| Crystal | Theory | Remark | Result |
|---|---|---|---|
| rhombohedral CaPtF6(01-12)/tetragonal Cu2CdSnTe4(101) heterojunction | r2SCAN+rVV10 with HSE06 band edges | - | band offset VBM(CaPtF6) − VBM(Cu2CdSnTe4) -2.37 eV; band offset CBM(CaPtF6) − CBM(Cu2CdSnTe4) 1.76 eV |
| trigonal HfS2(0001)/cubic AlSb(110) junction | r2SCAN+rVV10 | - | work of separation (WoS) 0.201 J m-2; smallest cross-interface atomic separation 3.48 angstrom; interface dipole 0.268 eV |
| C2/m Ta2Te3(20-1) on P4/mmm K2PdCl4(100) | r2SCAN+rVV10 with HSE06 band edges | this method failed a lab check: a barrier's change between two metals on one substrate | E_c − E_F at the interface 1.68 eV; E_F − E_v at the interface 1.36 eV |
| cubic Au(111)/cubic Na2O(111) junction, coincidence cell 2 | r2SCAN+rVV10 | - | smallest cross-interface atomic separation 2.87 angstrom; interface dipole 2.29 eV |